Simulation summary

* amorphous InGaZnO4 with a low mass density of 5.53 g cm⁻³, hydroxyl's O at interstitial H (charge +1): LAK with a full core hole on r²SCAN geometries (remark: such values missed their lab check; a learned potential made the glass; some sites aren't minima in HSE06; some sites include a lasting rearrangement of the glass) shift of the intensity-weighted mean energy of the oxygen K-edge absorption from the same atom's defect-free value, averaged across 16 sites 0.89 eV, defect-induced shift of the O K-edge XAS centroid for the same atom (lowest of 16 sites) 0.58 eV, maximum signed shift among 16 sites of the O K-edge NEXAFS centroid from that of the same atom in the defect-free cell 1.33 eV, spread (1 s.d.) of the shift in the centre of gravity of the O K-edge absorption among 16 sites 0.25 eV
* amorphous In-Ga mixed oxide with a molar In-to-Ga ratio of 1:1, O atom (of those within 4 Å) whose 1s level changes most at an O vacancy (charge 0): r²SCAN with a full core hole (remark: such values missed their lab check; a learned potential made the glass; some sites may ionize in a larger cell; some sites aren't minima in HSE06; some sites include a lasting rearrangement of the glass) shift of the intensity-weighted mean energy of the oxygen K-edge absorption from the same atom's defect-free value, averaged across 16 sites -0.02 eV, defect-induced shift of the O K-edge XAS centroid for the same atom (lowest of 16 sites) -0.41 eV, maximum signed shift among 16 sites of the O K-edge NEXAFS centroid from that of the same atom in the defect-free cell 0.35 eV, spread (1 s.d.) of the shift in the centre of gravity of the O K-edge absorption among 16 sites 0.20 eV